1. MnFe2Pt2Pd5 (space group P4mm), -2.4% biaxial strain in the (001) plane: SevenNet-0 (machine-learned potential) volume 14 Å³/atom
2. C40 WAl2: PBEsol volume 15 Å³/atom